Calculated properties

HSE06 predicts that HoFe3Cu2 (P6/mmm) has a DOS within ~0.2 eV of EF of 0.392 states/eV per atom, a spin polarization ratio near the Fermi energy of -19.92 % and a highest spin magnetic moment among all atomic sites of 3.874 μB.

PBEsol predicts that GdSH (P-6m2) has a density of 7.015 g/cm³, a mean nearest-neighbour distance of 2.391 Å, a unit cell dimension a of 3.745 Å, a unit-cell parameter c of 3.709 Å and a mean distance between the gadolinium site and the 3 closest atoms of 2.162 Å.

LDA gives Sr4PBiSe (I4mm) a theoretical band-gap energy of 0.23 eV.

HSE06 predicts that LuAlH6 (R-3m) has an electron effective mass m* of 0.28 m_0.